Simulation summary

Within PBEsol, Ba2PdCu (space group R3m) is found to have a compression modulus of 19 GPa.
Within PBEsol, orthorhombic TiW (space group Cmmm) is found to have a compression modulus of 210 GPa.
Within rVV10, trigonal HfTa2S5Se (space group P3m1) is found to have a compression modulus of 44 GPa.
Within LDA, rhombohedral La2Ge2Se (space group R-3m) is found to have a compression modulus of 75 GPa.
MnPtBr6 (space group R-3) was studied in HISS, where its compression modulus equals 31 GPa.
Within PBEsol, CsCl-type TlY is found to have a compression modulus of 61 GPa.
Within PBEsol, tetragonal V4NbB4 (space group I4/m) is found to have a compression modulus of 214 GPa.
WMnCrAl (space group F-43m) was studied in PBEsol, where its compression modulus equals 237 GPa.
tetragonal Mg2Ru2P (space group P4/mbm) was studied in PET-OMat-S (machine-learned potential), where its compression modulus equals 128 GPa.
tetragonal Ta3HfV2C6 (space group P4mm) was studied in PBEsol, where its compression modulus equals 310 GPa.
Within PET-MAD-S 1.6 (machine-learned potential), Al5N4Sb (space group R3m) (remark: doubtful: the cell is unstable against strain in DFT) is found to have a compression modulus of 109 GPa.
Within r2SCAN, monoclinic Gd3Cu2AgO6 (space group C2/m) is found to have a compression modulus of 119 GPa.